First-principles data

| Crystal | Case | Method | Remark | Result |
|---|---|---|---|---|
| antipolar orthorhombic (Pbca) HfO2 with Al on 12.5% of the cation sites and compensating vacancies on 3.12% of the O sites, with the dopants filling adjacent cation planes in turn, normal to the polar phase's a axis | stress-free, Hf28Al4O62 cell | HSE06 on r²SCAN+rVV10 geometries | not checked against measurements | computed band gap (counting any defect levels) 5.6 eV |
| layered hexagonal (held flat) AlN | clamped to the wurtzite phase's (0001) plane at +2% biaxial strain | r²SCAN+rVV10 | the same calculation in HSE06 missed its lab check | computed band gap 4.2 eV |
| tetragonal P42/nmc Hf0.5Zr0.5O2 with Gd and Ta substituting 6.25% and 6.25% of the cations, respectively | stress-free, one quasi-random Hf14Zr14Gd2Ta2O64 cell | HSE06 on r²SCAN+rVV10 geometries | not checked against measurements; 4f levels left out | computed band gap (counting any defect levels) 5.5 eV |
| AbC BcA stacking configuration of parallel bilayer SnSe2 | sites lettered from the bottom, anions in capitals | HSE06 on r²SCAN+rVV10 geometries | not checked against measurements | computed band gap 1.2 eV |
| Ti-substituted Pca2₁ Hf0.5Zr0.5O2, 3.12% of cation sites | stress-free, one quasi-random Zr16Hf15TiO64 cell, uniform polarization reversal with the polar and spacer layers swapping roles | HSE06 on r²SCAN+rVV10 geometries | another path to the same state is lower | computed band gap (at the transition state) 5.2 eV |
| (31-40) 180° domain wall in wurtzite BN | an IDB* with a kink every 3½ cells, whose step moves those kinks, at -2% biaxial strain across the polar axis | HSE06 on r²SCAN+rVV10 geometries | not checked against measurements; small changes of the gap are unreliable | computed band gap (of a single domain, on the supercell's k-mesh) 6.4 eV; computed band gap (with the walls, on the supercell's k-mesh) 6.4 eV; valence band maximum relative to that of a single domain -0.01 eV; conduction band edge energy referenced to the single-domain conduction band edge -0.05 eV |
| monoclinic ZrO2, space group P21/c, doped with strontium (3.12% of cation sites) and containing 1.56% compensating oxygen vacancies | stress-free, one quasi-random Zr31SrO63 cell | r²SCAN+rVV10 | not checked against measurements | computed band gap (counting any defect levels) 4.1 eV |
| rock-salt GaN co-doped with 16.7 at.% Zn and 16.7 at.% Si (cation basis) | stress-free, one quasi-random Ga32Zn8Si8N48 cell | DFT-LDA | the same calculation in HSE06 missed its lab check | computed band gap (counting any defect levels) 0.5 eV |